Within HSE06 with spin–orbit coupling, p-type carriers in Zr2MgO5 (space group Cmcm, #63) is found to have a Seebeck coefficient at 900 K and a carrier concentration of 1e+18 cm⁻³ of 831 μV K⁻¹, a Seebeck coefficient at 900 K and a carrier concentration of 1e+19 cm⁻³ of 633 μV K⁻¹, a Seebeck coefficient at 900 K and a carrier concentration of 1e+20 cm⁻³ of 435 μV K⁻¹ and a Seebeck coefficient at 900 K and a carrier concentration of 1e+21 cm⁻³ of 243 μV K⁻¹.
Electrons as charge carriers in copper aluminum ditelluride (space group Pm, #6) was studied in HSE06 with spin–orbit coupling, where its Seebeck coefficient at 900 K and a carrier concentration of 1e+18 cm⁻³ equals -616 μV K⁻¹, its Seebeck coefficient at 900 K and a carrier concentration of 1e+19 cm⁻³ equals -419 μV K⁻¹, its Seebeck coefficient at 900 K and a carrier concentration of 1e+20 cm⁻³ equals -234 μV K⁻¹ and its Seebeck coefficient at 900 K and a carrier concentration of 1e+21 cm⁻³ equals -106 μV K⁻¹.
Electrons as charge carriers in Zn3MgS4 (space group I-42m, #121) was studied in HSE06 with spin–orbit coupling, where its Seebeck coefficient at 900 K and a carrier concentration of 1e+18 cm⁻³ equals -444 μV K⁻¹, its Seebeck coefficient at 900 K and a carrier concentration of 1e+19 cm⁻³ equals -251 μV K⁻¹ and its Seebeck coefficient at 900 K and a carrier concentration of 1e+20 cm⁻³ equals -95 μV K⁻¹.
Within r²SCAN with spin–orbit coupling, electrons as charge carriers in Pd2KO3 (space group R-3m, #166) (remark: The undoped crystal's own electrons and holes change the coefficient by 10 μV/K or more up to 10¹⁹ per cm³ at 600 K and up to 10²⁰ at 900 K, and the second set's often at heavier doping and lower temperature too. Those values, of which some even have their sign reversed, hang on the gap, and on giving electrons and holes the same relaxation time. r2SCAN usually makes a gap too narrow. HSE06 gives these bands a gap of 1.71 eV) is found to have a Seebeck coefficient at 900 K and a carrier concentration of 1e+18 cm⁻³ of 130 μV K⁻¹, a Seebeck coefficient at 900 K and a carrier concentration of 1e+19 cm⁻³ of 104 μV K⁻¹, a Seebeck coefficient at 900 K and a carrier concentration of 1e+20 cm⁻³ of -155 μV K⁻¹ and a Seebeck coefficient at 900 K and a carrier concentration of 1e+21 cm⁻³ of -229 μV K⁻¹.